Simulation summary

BiSbTe3 (P21/m) by GGA-PBEsol -> lowest optical phonon frequency at Γ (imaginary shown as negative) 27.10 cm^-1, average κL at 300 K 0.963 W/(m K), isotopically pure lattice thermal conductivity κ_pure at 300 K, averaged over x, y and z 0.966 W/(m K); vs experimental value: BiSbTe3 (R-3m): thermal conductivity 1 W/(m K) (lattice part, p-type)